At the PBEsol level, TaCrO4 in I41md, tetragonal ((110) in-plane biaxial strain of +2.4%) shows an out-of-plane strain ε_⊥ for the (110) orientation of -2.979 %.